{"compound": "Fe3Al2Ge", "space_group": "C2/m", "system": "(10-1) surface", "method": "r2SCAN+rVV10", "vacuum work function [eV]": 4.70}
{"compound": "ordered Ba0.5Ca0.5O", "space_group": "R-3m, rhombohedral", "method": "r2SCAN", "magnetic moment per atom [μB per atom]": 0.00}